Formula & System & Method & Shortest Cl-W distance [Å] & Bader charge of the Cl solute [e] & Expansion normal to the boundary, relative to the clean one [Å] \\
\hline
Cl at the Σ5 (210)[001] symmetric tilt grain boundary in bcc W & substitutional at W site, 1.11 solute atoms/nm² & r²SCAN & 2.44 & -0.90 & -0.01 \\